We ran GGA-PBEsol on PbSiGe2 [C2/m, no. 12] and found that its electronic DOS in a window of about ±0.2 eV centered on the Fermi energy is 0.090 states/eV per atom, its Voigt–Reuss–Hill shear modulus is 30.79 GPa, its Hill-averaged Young's modulus is 77.94 GPa, its ν_VRH is 0.266, its polycrystalline longitudinal elastic wave velocity v_l is 3.981 km s⁻¹ and its v_t (polycrystal) is 2.248 km s⁻¹.
When PdAuIn2 [P4/mmm, no. 123] (at 15 gigapascals) is calculated with WC+SOC, the calculated energy gap is 0.00 eV.
When Al3RhGa2 [Immm, no. 71] is calculated with MACE-MPA-0 (machine-learned potential), the K_0 is 88 GPa.
When Ba2CN2BrI [Cm, no. 8] (at 6 gigapascals) is calculated with HSE06 hybrid DFT, the calculated energy gap is 4.91 eV.
When Nb5Hf [C2/m] (-0.5% uniaxial strain along [100]) is calculated with WC, the electronic DOS in a window of about ±0.2 eV centered on the Fermi energy is 1.508 states/eV per atom.
When AlPd2Cu [Fm-3m, no. 225] is calculated with r²SCAN+rVV10, the atomic volume is 13.4 Å³ per atom.
When Mo3WO12 [Cm, no. 8] (-2.4% (001) biaxial strain) is calculated with HISS, the calculated energy gap is 2.43 eV.
When Si2S3O [C2, no. 5] is calculated with HSE06+BSE, the lowest direct exciton binding energy is 0.469 eV and the refractive index at λ = 589 nm from the Bethe–Salpeter equation is 2.286.
When V5Ge [Cmmm, no. 65] is calculated with HSE06 hybrid DFT, the atomic volume is 13.1 Å³ per atom.
We ran GGA-PBEsol on rutile niobium dioxide (cell parameters taken from MoO2) and found that its lowest zone-center optical phonon frequency (negative if imaginary) is -69.24 1/cm.
When V2Cu2C [R-3m] is calculated with GGA-PBEsol, the formation energy is -0.17 eV/atom.
We ran DFT-LDA on Sc3Pd2Ni [P4/mmm] (-3% uniaxial strain along [110], other dimensions held) and found that its calculated energy gap is 0.00 eV.
We ran r²SCAN+D3(BJ) on GeSiC2 [P-4m2, no. 115] (-1.2% (001) biaxial strain) and found that its E_strained − E_unstrained is 4.432 meV/atom and its mean in-plane stress σ_∥ (positive = tensile) is -5.396 GPa.
When MgHgZnSe3 [P3m1] (-1% biaxial strain in the (11-20) plane) is calculated with Hartree-Fock, the atomic volume is 27.7 Å³ per atom.
When Y6Zn3HgIn2 [I4mm] is calculated with GGA-PBEsol, the atomic volume is 23.5 Å³ per atom.
When MgPtCuGa [F-43m] is calculated with PET-OMAD-S (machine-learned potential), the Voigt–Reuss–Hill shear modulus is 20.49 GPa, the Hill-averaged Young's modulus is 58.31 GPa, the elastic stiffness coefficient c11 is 126.9 GPa, the elastic stiffness coefficient c12 is 125.5 GPa, the elastic stiffness coefficient c44 is 64.95 GPa and the ν_VRH is 0.423.